When a substitutional Au impurity at the Hf site in monoclinic hafnia (#14) (charge -3, atom: Hf with 7 O at 1.96 to 2.37 Å and 1 Au at 2.81 Å, 2.8 Å from the defect) is calculated with HSE06 ΔSCF on r2SCAN geometries (remark: such values missed their lab check, which had only other elements; the frozen core may make Hf's shifts 10 to 20% too large), the Hf 4f XPS chemical shift relative to the defect-free host is -0.75 eV.
When an ordered monolayer of the thiol C4H10S (R-SH → RS* + ½ H2, R = butyl) on Au(111) (clean surface) is calculated with optB88-vdW on rev-vdW-DF2 geometries (remark: not checked against measurements; without the metal adatoms that real thiolates bind; without the herringbone reconstruction; a small difference, which magnifies errors), the differential reaction energy per molecule from 3.92 to 4.58 molecules/nm² (negative = favorable) is -1.1 eV and the differential reaction energy per molecule from 4.58 to 5.49 molecules/nm² (negative = favorable) is 0.0 eV.
We ran r2SCAN on an O atom (bonded to 4 Zn; 3.03 Å from the defect) at interstitial H (charge -1; as H on metal; nearest metals Zn at 1.6 Å, Zn at 1.9 Å, Ga at 2.2 Å, Ga at 3.0 Å and Ga at 3.1 Å) in amorphous Ga-Zn oxide (Ga:Zn = 1:1) (remark: not checked against measurements; a learned potential made the glass; usually not the lowest form at this charge; without the cell's charged background, about 0.2 eV higher per unit of positive charge; with the core hole its sign may differ) and found that its initial-state O 1s core-level binding energy shift relative to the O average in the defect-free film is -0.06 eV and its O 1s binding energy shift in the initial-state approximation, relative to the same atom without the defect is -0.02 eV.
We ran r2SCAN ΔSCF on r2SCAN+rVV10 geometries on an N atom (in N2; bonded to N) of reacted N2O (split into N2 (on Ti) and O (on Si and Ti)) on clean C54 TiSi2(001) surface (coverage 0.64 per nm²) (remark: its lab check passed, but had no case like this; the thin slab distorts; the surface is metastable, as it has a lower form; other products may be lower) and found that its N 1s core-level binding energy relative to E_F (calibrated against one experimental peak) is 398.90 eV.
We ran LDA on wurtzite-structure AlN with 8.33% of its cation sites occupied by Y (stress-free, one quasi-random Al44Y4N48 cell) (remark: not checked against measurements) and found that its unit-cell parameter a is 3.149 Å and its unit-cell edge c is 4.984 Å.
We ran PBEsol on nickel (Ni) (#225) (in shear on (110) along [1-10], other stresses relaxed) and found that its deformation energy (19.2% strain in shear) is 65.2 meV atom⁻¹ and its deformation energy (21% strain in shear) is 73.9 meV atom⁻¹.
When the aqueous cleavage of the B-N bond of B(NH2)(OH)-NHB(NH2)2 (a cluster model of boron nitride) by OH⁻ (3 further explicit waters, etchant at 1 mol/L, associative path) is calculated with ωB97M-V/SMD//B3LYP-D4 (remark: this method missed its lab check), the reactant-complex free energy at 25 °C, referenced to the free reactants is 24.3 kJ/mol, the activation free energy from the separated reactants to the first transition state (B–O bond formation) at 25 °C is 82.4 kJ/mol, the relative Gibbs energy of intermediate 1 (adduct, 25 °C, separated reactants = 0) is 42.3 kJ/mol, the Gibbs free energy of the second transition state (H transfer) relative to the separated reactants at 25 °C is 62.8 kJ/mol, the ΔG(IM2) relative to isolated reactants (adduct, T = 25 °C) is 51.1 kJ/mol and the free energy of the third transition state (B-N bond breaking) with respect to the isolated reactants at 25 °C is 52.8 kJ/mol.
We ran PBEsol on r2SCAN geometries on Cu on Ta's site in amorphous Ta50Si20N30 (mean over sites) (remark: not checked against measurements; a learned potential made the glass; sites were chosen for an easy hop of the host's atom) and found that its energy gained on bringing a Ta vacancy from far away to a neighbouring site is 0.07 eV.
When the reaction Rh(Me-amd)(CO)2* + O* → Rh(CH3NC(CH3)NCH2)(CO)2* + OH* on Rh(111) (Me-amd: N,N'-dimethylacetamidinate) is calculated with harmonic transition-state theory on optB88-vdW//rev-vdW-DF2 (remark: the same calculation in rev-vdW-DF2 missed its lab check on barriers; a bond is so stretched that an adsorbate may be little more than its pieces; a ligand is bound by another atom than usual), the log10 of the reverse rate constant in s⁻¹ at 300 °C, per site at unit coverages is 3.4.
When iPrOH adsorbed on Ru(0001), with a quarter layer of O in hcp hollows (2×2) (coverage 0.99 per nm², intact) is calculated with r2SCAN+rVV10 (remark: not checked against measurements), the adsorption energy (negative if bound) is -1.32 eV.
When the reaction IrH(CO)3* + H* → Ir(CO)3* + H2* on the Ir(111) surface is calculated with harmonic transition-state theory on RPBE//rev-vdW-DF2 (remark: a lower path, on which other bonds change too, may exist), the common logarithm of the rate constant of the forward reaction in s⁻¹ per site, at 200 °C and unit coverages is 4.2, the common logarithm of the rate constant of the forward reaction in s⁻¹ per site, at 300 °C and unit coverages is 6.0, the common logarithm of the rate constant of the forward reaction in s⁻¹ per site, at 400 °C and unit coverages is 7.3 and the log10 of the reverse rate constant in s⁻¹ at 300 °C, per site at unit coverages is 7.6.
We ran r2SCAN ΔSCF on r2SCAN+rVV10 geometries on an O atom (in Cl3MoO; bonded to Mo) of reacted MoOCl4 (split into Cl3MoO (on Mo and O) and Cl (on Mo)) on Mo(110) with half a monolayer of O adsorbed at three-fold hollows in a (2×1) pattern (coverage 0.89 per nm²) (remark: its lab check passed, but had no case like this; other products may be lower) and found that its O 1s core-level binding energy relative to E_F (calibrated against one experimental peak) is 530.42 eV.
When the reaction O-H* + HfCp2Cl2 → O-Hf(C5H5)2Cl* + HCl (HfCp2Cl2 = dichlorobis(cyclopentadienyl)hafnium) at a full inhibitor layer of acetic acid (bound by AcOH + OH* → C2H3O2* + H2O; 3.4 per nm²), less one molecule per cell, on a-SiO2 (4.1 OH/nm²) (1.45 nm² cell) is calculated with HSE06-D3(BJ)//r2SCAN+rVV10 (remark: not checked against measurements; an unconfirmed saddle; one patch of a glass that a learned potential made; the slab has a lower form), the ΔE_TS (vs. separated reactants) is 0.06 eV, the activation barrier relative to the adsorbed state is 1.14 eV and the E_TS(inhibited) − E_TS(uninhibited), each at its best site is 0.52 eV.
We ran r2SCAN + T-matrix and Boltzmann transport on Si at an interstitial site in germanium (Ge) (neutral, 1e20 defects/cm³) (remark: this method missed its lab check) and found that its suppression of the phonon thermal conductivity at 300 K is 51 % and its additional thermal resistivity at 300 K is 17 m K/kW.
We ran LDA + Kubo-Greenwood on PBEsol geometries on randomly placed V vacancies in VSi2 (P6222) (12.2 per 100 lattice sites, or 37% of the V sites, atoms at rest, averaged over directions) (remark: not checked against measurements; the host has few or slow carriers, so it may be off severalfold) and found that its residual (zero-temperature) resistivity is 203 μΩ-cm and its residual resistivity per unit defect concentration is 17 μΩ cm per % of sites.
When a C atom (bonded to H, O and 2 C; C-O 1.41 Å, C-C 1.52 Å) of intact adsorbed Ti(OiPr)4 on hydroxyl-terminated α-Al2O3(0001) at a bridging OH coverage of 15.3 nm⁻² (coverage 0.73 per nm²) is calculated with HSE06 ΔSCF on r2SCAN+rVV10 geometries (remark: its lab check passed, but had no case like this), the BE(C 1s) relative to E_vac of the surface prior to adsorption (single-line experimental calibration) is 291.64 eV.
We ran r2SCAN+rVV10 on rock-salt AlN with 18.8% Zr substitution and 6.25% compensating cation vacancies (both per cation site) (stress-free, one quasi-random Al36Zr9N48 cell) and found that its CN_eff(Al) is 5.6, its mean bond length of aluminum atoms is 2.041 Å, its CN_eff(Zr) is 5.7, its mean bond length of zirconium atoms is 2.151 Å, its CN_eff(N) is 5.3 and its mean bond length of nitrogen atoms is 2.062 Å.
We ran PBEsol on Hf0.5Zr0.5O2 with the monoclinic P21/c structure, Y acceptors on 12.5% of the cation sublattice, O-site vacancies (3.12%) providing charge compensation (clamped to the polar phase's (001) plane at -2% biaxial strain, in its own lowest orientation, one quasi-random Hf14Zr14Y4O62 cell) (remark: not checked against measurements) and found that its shortest pseudocubic lattice parameter is 4.971 Å, its pseudocubic lattice parameter b_pc, with a_pc ≤ b_pc ≤ c_pc is 5.141 Å and its longest pseudocubic lattice parameter is 5.397 Å.
We ran rev-vdW-DF2 on Zr(NMe2)4 adsorbed on W(110), with half a layer of O in threefold hollows (2×1) (coverage 0.88 per nm², intact) (remark: partly dissociated, with a bond stretched by over 18%) and found that its shortest interfacial Zr-O bond, adsorbate Zr to substrate O is 2.23 Å.
When Pb on Ta's site in B-Ta2O5 (C2/c) is calculated with HSE06, the d_NN(Pb–O) at q = +1 is 2.00 Å, the displacement of Pb from the lattice site in charge state +1 is 0.31 Å, the d_NN(Pb–O) at q = 0 is 2.06 Å, the displacement of Pb from the lattice site in charge state 0 is 0.13 Å, the d_NN(Pb–O) at q = -1 is 2.03 Å and the displacement of Pb from the lattice site in charge state -1 is 0.02 Å.
We ran RPBE//PBE0-D3(BJ) on the gas-phase reaction NiF2 → NiF + F and found that its Δ_rH(298 K) is 475.4 kJ/mol.
When RuO4 adsorbed on hydroxylated anatase TiO2(001), with 4.7 terminal OH per nm² (coverage 0.78 per nm², intact) is calculated with rev-vdW-DF2//r2SCAN+rVV10 (remark: not checked against measurements; the real surface's reconstruction is left out), the adsorption energy (negative if bound) is -0.38 eV.
We ran ωB97M-V//ωB97X-D3(BJ) on the gas-phase dissociative electron attachment e⁻ + Ge(OH)(dmamp) → Ge(dmamp)⁻ (rearranged) + OH (dmamp: 1-dimethylamino-2-methyl-2-propoxo) (remark: not checked against measurements) and found that its thermodynamic threshold energy at 0 K is 4.34 eV.
When a shorted capacitor of tetragonal (P4mm) PbTiO3 (001) between Al(001) electrodes (17 cation planes thick, ending in PbO, fcc Al strained to fit the film, abrupt single-domain model) is calculated with r2SCAN+rVV10 (remark: not checked against measurements), the minimum in-plane principal strain applied to the electrode to match the film (positive for tension) is -2.6 % and the highest eigenvalue of the in-plane strain tensor of the electrode matched to the film (tension positive) is -2.6 %.
We ran r2SCAN-D4//ωB97X-D3(BJ) on gaseous AlMe(acac)⁻ (triplet, anion of: (acetylacetonato)(methyl)aluminium) (remark: the singlet is spin-contaminated, so the true gap is probably about twice this; a ground state's spin is unsure) and found that its ΔE_elec(singlet − triplet) is 0.03 eV.
When surface-bound MoO2Cl on silicon-terminated tetragonal MoSi2(112) is calculated with detailed balance with unit sticking on rev-vdW-DF2 (remark: this method missed its lab check on binding energies; the surface itself rearranges), the desorption rate constant at 200 °C, log10(k/s⁻¹) is -31.4, the desorption rate constant at 300 °C, log10(k/s⁻¹) is -22.7 and the desorption rate constant at 400 °C, log10(k/s⁻¹) is -16.6.
We ran RPBE//rev-vdW-DF2 on the dissociation of Ta(NH)Cl* into TaNCl* and H* on N-terminated ε-TaN(10-11) and found that its transition-state energy relative to the adsorbed reactant is 0.95 eV.
We ran LAK on r2SCAN geometries on an In atom (neighbours O at 2.08, 2.11, 2.12, 2.16 and 2.18 Å; nearest metal In at 3.09 Å; 2.73 Å from the defect) at interstitial H (charge 0; as H on metal; nearest metals Zn at 1.7 Å, In at 2.7 Å, In at 2.7 Å, In at 2.8 Å and In at 3.0 Å) in amorphous oxide with a metal composition of In:Ga:Zn = 4:1:1 (remark: a learned potential made the glass; the isotropic part lacks core polarization; this form is never the stable one in HSE06) and found that its isotropic hyperfine constant A_iso of ¹¹⁵In is -40.9 MHz, its principal value of A(¹¹⁵In) with the smallest magnitude is -39.6 MHz, its middle eigenvalue of the In-115 hyperfine matrix (ordered by magnitude) is -41.1 MHz and its largest-magnitude principal value of the ¹¹⁵In hyperfine tensor is -42.1 MHz.
When the gas-phase reaction MnCp(CO)2(OH2) → MnCp(CO)2 + H2O is calculated with a collision-limit estimate on ωB97M(2)//PBE0-D3(BJ) (remark: not checked against measurements; far from the other functionals; a ground state's spin is unsure), the upper limit of log10 k∞ (k∞ in s⁻¹) at 200 °C is 3.7, the upper limit of log10 k∞ (k∞ in s⁻¹) at 300 °C is 6.2 and the upper limit of log10 k∞ (k∞ in s⁻¹) at 400 °C is 8.0.
We ran RPBE on rescaled r2SCAN geometries on the S-S pair (S on Cu's site) in Cu (Fm-3m) (108-site supercell, 4.45 Å apart, on lattice sites 4.37 Å apart, sharing 2 host neighbours) (remark: the same calculation in r2SCAN missed its lab check on indium's pairs in Cu and Ag; the interaction reaches far, so further shells and periodic images may matter) and found that its binding energy (positive for attraction) is -0.058 eV.
When the reaction BH3(g) → BH2* + H* (dissociative adsorption; BH2 goes to the Ge atom and H to the Si atom) at the two atoms of one dimer (bare Si and bare Ge) on otherwise H-covered Si(001) with a (2×1) reconstruction (2.36 nm² cell) is calculated with rev-vdW-DF2//r2SCAN+rVV10 (remark: r2SCAN+rVV10 missed its lab check on barriers; other bonds change too), the reverse reaction barrier is 0.31 eV.
When the aqueous reaction H2O + H15FOSi10 (SMILES O[Si]1(F)[SiH]2[SiH2][SiH]3[SiH2][SiH]([SiH2]2)[SiH2][SiH]1[SiH2]3) → H17FO2Si10 (SMILES O[Si](O)(F)[SiH]1[SiH2][SiH]2[SiH2][SiH2][SiH2][SiH]([SiH2]2)[SiH2]1) (undissociated molecules at 1 mol/L in pure water, no explicit solvent) is calculated with PBE0-D3(BJ)/SMD//B3LYP-D4 (remark: checked against only a few measurements), the reaction free energy at 25 °C is -57.9 kJ/mol.